Calculated properties

At the PET-OMAD-S (machine-learned potential) level, tetragonal TiNbGa<sub>2</sub> (space group No. 123) (remark: without LO-TO splitting) shows an ω<sub>max</sub>(Γ) of 279 cm-1.
At the DFT (PBEsol) level, tetragonal ZrGa<sub>2</sub>Ge (space group No. 139) (remark: without LO-TO splitting) shows an ω<sub>max</sub>(Γ) of 249 cm-1.
At the r2SCAN meta-GGA level, tetragonal HgBe<sub>4</sub>S<sub>5</sub> (space group No. 119) (remark: without LO-TO splitting) shows an ω<sub>max</sub>(Γ) of 638 cm-1.
At the r2SCAN meta-GGA level, Mg2SnSiN4 (space group I-42m) (-3% uniaxial strain along [100]) (remark: without LO-TO splitting) shows an ω<sub>max</sub>(Γ) of 789 cm-1.
At the MACE-MPA-0 (machine-learned potential) level, monoclinic Ag<sub>2</sub>PbBr<sub>4</sub> (space group No. 12) (+1.5% (010) biaxial strain, out-of-plane dimension fixed) (remark: without LO-TO splitting) shows an ω<sub>max</sub>(Γ) of 149 cm-1.
At the DFT (PBEsol) level, beta-molybdenum digermanide (space group No. 139) (-1.2% strain applied along the [100] axis) (remark: without LO-TO splitting) shows an ω<sub>max</sub>(Γ) of 265 cm-1.
At the DFT-LDA level, rhombohedral InBiTe<sub>2</sub> (space group No. 160) (remark: without LO-TO splitting) shows an ω<sub>max</sub>(Γ) of 120 cm-1.
At the AM05 level, hexagonal SrLiSb (space group No. 187) (remark: without LO-TO splitting) shows an ω<sub>max</sub>(Γ) of 384 cm-1.
According to PBEsol+SOC, cubic ZrCu<sub>2</sub>Sn (space group No. 225) (remark: without LO-TO splitting) has an ω<sub>max</sub>(Γ) of 176 cm-1.
According to DFT (PBEsol), LaCuSi (space group P63/mmc) (-4.5% uniaxial strain along [11-20], other dimensions held) (remark: without LO-TO splitting) has an ω<sub>max</sub>(Γ) of 333 cm-1.
At the HSE06 hybrid DFT level, tetragonal Mg<sub>2</sub>Hf<sub>2</sub>Pd (space group No. 139) (remark: without LO-TO splitting) shows an ω<sub>max</sub>(Γ) of 247 cm-1.
At the SevenNet-l3i5+D3(BJ) (machine-learned potential) level, SrVF6 (space group R-3m) (+2% biaxial strain in the (11-20) plane, other dimensions held) (remark: without LO-TO splitting) shows an ω<sub>max</sub>(Γ) of 565 cm-1.
According to DFT (PBEsol), monoclinic Sc<sub>4</sub>TiO<sub>8</sub> (space group No. 12) ((010) plane strained biaxially by -0.75%) (remark: without LO-TO splitting) has an ω<sub>max</sub>(Γ) of 707 cm-1.
At the SevenNet-l3i5 (machine-learned potential) level, monoclinic Sr<sub>2</sub>SiS<sub>4</sub> (space group No. 11) (remark: without LO-TO splitting) shows an ω<sub>max</sub>(Γ) of 516 cm-1.
According to PET-OMat-S (machine-learned potential), cubic TiPdPtIn (space group No. 216) (remark: without LO-TO splitting) has an ω<sub>max</sub>(Γ) of 174 cm-1.
According to PET-MAD-S 1.6 (machine-learned potential), rhombohedral BaPtF (space group No. 166) (remark: without LO-TO splitting) has an ω<sub>max</sub>(Γ) of 254 cm-1.